formula, space group, case, method, result
Cu3In2(0001) slab, P-3m1, 16.1-Å-thick slab, vdW-DF3-opt1, density of states within about 0.2 eV of the Fermi energy 0.361 states/eV per atom
Ag3SiTe4(1 0 0) slab, I-42m, 6.2-Å-thick slab, hybrid DFT (HSE06), calculated band gap 0.0 eV